Computed values

P42/nmc-phase HfO₂ whose cation sites are 12.5% Al and whose O sites are 3.12% vacant, the vacancies compensating the dopant, film constrained in plane to the (001) net of the polar phase, biaxially strained by 0%, own lowest-energy orientation, alloy modeled by one Hf₂₈Al₄O₆₂ SQS | r²SCAN+rVV10 (remark: the tetragonal cell is distorted, and is tetragonal only on average) | mean Born effective charge on Al atoms: 3.11 e | mean Born effective charge on Hf atoms: 5.10 e | mean Born effective charge on O atoms: -2.50 e
Zn/Zr co-substituted wurtzite AlN with cation-site fractions of 16.7% Zn and 16.7% Zr, (0001) film, +3% biaxial strain, one Al₃₂Zn₈Zr₈N₄₈ SQS | r²SCAN+rVV10 | mean Z*⊥(Al), perpendicular to c: 2.65 e | mean Z*∥(Al), parallel to c: 2.83 e | mean Z*⊥(Zn), perpendicular to c: 1.90 e | mean Z*∥(Zn), parallel to c: 2.02 e | mean Z*⊥(Zr), perpendicular to c: 3.88 e | mean Z*∥(Zr), parallel to c: 4.51 e
Al-doped monoclinic Hf₀.₅Zr₀.₅O₂ (P21/c) with Al on 6.25% of cation sites and charge-compensating vacancies on 1.56% of O sites, film constrained in plane to the (001) net of the polar phase, biaxially strained by -3%, own lowest-energy orientation, alloy modeled by one Hf₁₅Zr₁₅Al₂O₆₃ SQS | r²SCAN+rVV10 | mean Born effective charge on Al atoms: 3.35 e | mean Born effective charge on Hf atoms: 5.13 e | mean Born effective charge on Zr atoms: 5.23 e | mean Born effective charge on O atoms: -2.57 e
wurtzite AlN carrying Mg on the cation sublattice at 8.33% site occupancy and O on the anion sublattice at 8.33% site occupancy, zero stress, one Al₄₄Mg₄N₄₄O₄ special quasirandom structure (SQS) | r²SCAN+rVV10 | mean Z*⊥(Al), perpendicular to c: 2.52 e | mean Z*∥(Al), parallel to c: 2.68 e | mean Z*⊥(Mg), perpendicular to c: 1.92 e | mean Z*∥(Mg), parallel to c: 2.01 e | mean Z*⊥(N), perpendicular to c: -2.49 e | mean Z*∥(N), parallel to c: -2.64 e
Al-doped monoclinic HfO₂ (P21/c) with Al on 6.25% of cation sites and charge-compensating vacancies on 1.56% of O sites, film constrained in plane to the (111) net of the polar phase, biaxially strained by +3%, own lowest-energy orientation, alloy modeled by one Hf₃₀Al₂O₆₃ SQS | r²SCAN+rVV10 | mean Born effective charge on Al atoms: 3.35 e | mean Born effective charge on Hf atoms: 5.11 e | mean Born effective charge on O atoms: -2.54 e
wurtzite AlN with Zn on 4.17% of the cation sites and O on 4.17% of the anion sites, stress-free, one quasi-random Al46Zn2N46O2 cell | r²SCAN+rVV10 | mean Z*⊥(Al), perpendicular to c: 2.54 e | mean Z*∥(Al), parallel to c: 2.68 e | mean Z*⊥(Zn), perpendicular to c: 1.75 e | mean Z*∥(Zn), parallel to c: 1.96 e | mean Z*⊥(N), perpendicular to c: -2.51 e | mean Z*∥(N), parallel to c: -2.66 e
wurtzite polymorph of Al₀.₇₅Sc₀.₂₅N with As substituting for 4.17 of every 100 anions, zero stress, one Al₃₆Sc₁₂N₄₆As₂ special quasirandom structure (SQS) | r²SCAN+rVV10 | mean Z*⊥(Al), perpendicular to c: 2.64 e | mean Z*∥(Al), parallel to c: 2.70 e | mean Z*⊥(Sc), perpendicular to c: 3.02 e | mean Z*∥(Sc), parallel to c: 3.46 e | mean Z*⊥(N), perpendicular to c: -2.77 e | mean Z*∥(N), parallel to c: -2.91 e
wurtzite AlN with Mg on 8.33% of the cation sites and Zr on 8.33% of the cation sites, (0001) film at +1% biaxial strain, one quasi-random Al40Mg4Zr4N48 cell | r²SCAN+rVV10 | mean Z*⊥(Al), perpendicular to c: 2.57 e | mean Z*∥(Al), parallel to c: 2.74 e | mean Z*⊥(Mg), perpendicular to c: 1.83 e | mean Z*∥(Mg), parallel to c: 2.08 e | mean Z*⊥(Zr), perpendicular to c: 3.79 e | mean Z*∥(Zr), parallel to c: 4.25 e
Ca/Hf co-substituted wurtzite AlN with cation-site fractions of 16.7% Ca and 16.7% Hf, (0001) film, +2% biaxial strain, one Al₃₂Ca₈Hf₈N₄₈ SQS | r²SCAN+rVV10 | mean Z*⊥(Al), perpendicular to c: 2.64 e | mean Z*∥(Al), parallel to c: 2.77 e | mean Z*⊥(Ca), perpendicular to c: 2.14 e | mean Z*∥(Ca), parallel to c: 2.25 e | mean Z*⊥(Hf), perpendicular to c: 3.48 e | mean Z*∥(Hf), parallel to c: 3.96 e
polar orthorhombic (Pca21) Hf0.5Zr0.5O2 with Al on 6.25% of the cation sites, Sc on 6.25% of the cation sites and compensating vacancies on 3.12% of the O sites, stress-free, one quasi-random Hf14Zr14Al2Sc2O62 cell | r²SCAN+rVV10 (remark: a more distorted form of the stress-free polar phase is lower) | mean Born effective charge on Al atoms: 3.36 e | mean Born effective charge on Hf atoms: 5.18 e | mean Born effective charge on Zr atoms: 5.28 e | mean Born effective charge on Sc atoms: 3.88 e | mean Born effective charge on O atoms: -2.59 e
P21/c HfO₂ co-doped with 12.5% Al and 6.25% Si on the cation sublattice, charge-compensated by vacancies on 3.12% of O sites, zero stress, one Hf₂₆Al₄Si₂O₆₂ special quasirandom structure (SQS) | r²SCAN+rVV10 | mean Born effective charge on Al atoms: 3.23 e | mean Born effective charge on Hf atoms: 5.01 e | mean Born effective charge on Si atoms: 3.91 e | mean Born effective charge on O atoms: -2.44 e
wurtzite AlN with B on 8.33% of the cation sites, (0001) film at +1% biaxial strain, one quasi-random Al44B4N48 cell | r²SCAN+rVV10 | mean Z*⊥(Al), perpendicular to c: 2.53 e | mean Z*∥(Al), parallel to c: 2.71 e | mean Z*⊥(B), perpendicular to c: 2.38 e | mean Z*∥(B), parallel to c: 2.33 e | mean Z*⊥(N), perpendicular to c: -2.52 e | mean Z*∥(N), parallel to c: -2.68 e
Mg/Ta co-substituted wurtzite AlN with cation-site fractions of 25% Mg and 12.5% Ta, (0001) film, +2% biaxial strain, one Al₃₀Mg₁₂Ta₆N₄₈ SQS | r²SCAN+rVV10 | mean Z*⊥(Al), perpendicular to c: 2.64 e | mean Z*∥(Al), parallel to c: 2.78 e | mean Z*⊥(Ta), perpendicular to c: 3.73 e | mean Z*∥(Ta), parallel to c: 4.62 e | mean Z*⊥(Mg), perpendicular to c: 1.82 e | mean Z*∥(Mg), parallel to c: 2.05 e
Al-doped m-HfO₂ (space group P21/c), 6.25 cat.% Al, with 1.56% compensating and 1.56% uncompensated vacancies on the O sites, zero stress, one Hf₃₀Al₂O₆₂ special quasirandom structure (SQS) | r²SCAN+rVV10 | mean Born effective charge on Al atoms: 3.37 e | mean Born effective charge on Hf atoms: 5.03 e | mean Born effective charge on O atoms: -2.54 e
Mg/Ti co-substituted wurtzite AlN with cation-site fractions of 25% Mg and 25% Ti, zero stress, one Al₂₄Mg₁₂Ti₁₂N₄₈ special quasirandom structure (SQS) | r²SCAN+rVV10 | mean Z*⊥(Al), perpendicular to c: 2.70 e | mean Z*∥(Al), parallel to c: 2.83 e | mean Z*⊥(Mg), perpendicular to c: 1.92 e | mean Z*∥(Mg), parallel to c: 2.10 e | mean Z*⊥(Ti), perpendicular to c: 3.42 e | mean Z*∥(Ti), parallel to c: 3.66 e
B/La co-substituted wurtzite AlN with cation-site fractions of 12.5% B and 12.5% La, zero stress, one Al₃₆B₆La₆N₄₈ special quasirandom structure (SQS) | r²SCAN+rVV10 | mean Z*⊥(Al), perpendicular to c: 2.61 e | mean Z*∥(Al), parallel to c: 2.77 e | mean Z*⊥(La), perpendicular to c: 3.94 e | mean Z*∥(La), parallel to c: 3.94 e | mean Z*⊥(B), perpendicular to c: 2.11 e | mean Z*∥(B), parallel to c: 2.46 e